Q: What does HSE06 give for Ca on W's site in free-standing monolayer 2H-WS2 (remark: such sites, shapes and spins missed their lab check)?
A: The nearest-neighbor distance of the Ca atom (to S) in the -1 charge state is 2.61 Å, the Bader charge of Ca for the defect in charge state -1 is 1.34 e, the overall spin moment when the charge is -2 is 0.0 Bohr magnetons, the nearest-neighbor distance of the Ca atom (to S) in the -2 charge state is 2.61 Å and the Bader charge of Ca for the defect in charge state -2 is 1.33 e.